Calculated properties

Mg2Zn3S5 (R3m), In substituting for Mg (site 2 of 2), 1 in 8 | r²SCAN | a: 3.891 angstrom | lattice parameter c: 48.24 angstrom | ⟨d⟩ from the doped site to its 4 NNs: 2.608 angstrom | atomic volume change ΔΩ/Ω_0: 1.399 %
ordered Ge0.5Si0.5O2 (P-421m), Ga-for-Ge substitution, on 1 of 4 sublattice sites | revTPSS (remark: doubtful: it includes the strain energy of another functional's geometry) | energy of substitution: 1.08 eV